First-principles data

Compound, Case, Functional, Remark, "Integrated IR absorption intensity per cell, polarised along the surface normal [km/mol]"
(101)-oriented alpha-cristobalite SiO2 with 4.9 Q3 Si-OH surface sites per nm², "band of the Hf-O stretch of OH bonded to Hf (the higher in wavenumber of 2 such; one mode per cell) at the reacting site after the step O-HfCl2(OH)* + H2O → O-HfCl(OH)2* + HCl (earlier: HfCl4 binds at O-H and loses Cl as HCl, then H2O replaces the grafted group's Cl with OH, releasing HCl), 1.6 nm² cell", rev-vdW-DF2, "not checked against measurements; the product may have lower forms; less sure, as it couples to atoms that were held", 25